Computed values

According to DFT (PBEsol), RbMg3CdP3 in Pmm2 (remark: without LO-TO splitting) has a top zone-centre optical mode of 355 1/cm.